Calculated properties

| Crystal | Space group | Theory | Result |
|---|---|---|---|
| Ba3CeSe7 | #44 | derived from AMSET without the carriers' screening of phonons (r2SCAN's bands fitted to HSE06's, with spin-orbit coupling), and from the phonons' Boltzmann equation (r2SCAN+rVV10) | peak n-type ZT at 300 K with the calculated lattice thermal conductivity 0.0171 |
| TiMo(PO4)3 | Cc | DFT (r2SCAN) | net magnetization 0.06 μ_B/atom |